When the (100) facet of lead tin sulfide (Pb4SnS5) [C2/m, no. 12] (12.0 Å slab) is calculated with HISS+SOC, the electron affinity χ is 3.8 eV.